Calculated properties

1. sphalerite-type CdTe, phosphorus-arsenic pair (P_Te–As_Te), charge +2, atom: Cd with 1 P at 2.50 Å and 2 Te at 2.78 to 2.79 Å, 2.5 Å from the defect: r²SCAN Bader charge of Cd (ground state) 0.58 e, change in the Bader charge of Cd (from the perfect crystal) -0.02 e